rev-vdW-DF2 gives the (101) face of ZrW4Mo5 (P4/mmm, tetragonal) (9.3-Å-thick slab) a workfunction of 3.91 eV.